First-principles data

formula, symmetry, theory, result
triclinic BiCuS, #1, r²SCAN, elastic constant (C44) 3.8 GPa; elastic constant (C55) 15.1 GPa; elastic constant (C66) 5.8 GPa; elastic constant (C14) 4.7 GPa; elastic constant (C15) -1.6 GPa; elastic constant (C16) -3.4 GPa
Ca2LaZn4Si4, Immm, r²SCAN, unscreened plasma energy of free electrons 3.25 eV; least unscreened plasma energy over polarisations 2.06 eV; lowest plasmon 14.32 eV; sunlight absorbed by an opaque piece 52 %; daylight through a 10 nm film 27 %; width of hyperbolic range 0.00 eV
monoclinic Ba3TiMo2O9, #5, r2SCAN+U, "electrons per atom (filled shells, Ba 5p) 5.9; band centre from the valence band top (filled shells, Ba 5p) -11.87 eV; electrons per atom (filled shells, Ti 3d) 2.0; band centre from the valence band top (filled shells, Ti 3d) -4.41 eV; electrons per atom (filled shells, Mo 4d) 3.8; band centre from the valence band top (filled shells, Mo 4d) -4.05 eV"
monoclinic NiZnBi, #11, r²SCAN, states at the Fermi level 0.32 per eV per atom
orthorhombic KErMo2O8, #60, r²SCAN, formation energy -2.7 eV per atom
orthorhombic NiInZrSe3, #63, HSE, calculated least direct gap 0.51 eV
Rb2CaZnAs2, Ibam, r2SCAN+rVV10, field gradient Vzz (As) -12.1 ×10²¹ V/m²; field gradient's asymmetry (As) 0.40; quadrupole coupling size (As) 90.9 MHz; highest NQR line (As) 46.6 MHz
monoclinic Ca3Zn2Ga4, #12, r²SCAN, width of hyperbolic range 0.00 eV; mean interband ε2 from 800 to 2500 nm 29